Within GGA-PBE, the (110) CsKTe$_3$ surface in #36 (20.8 Å film) is found to have a valence band maximum below the vacuum level of 4.28 eV.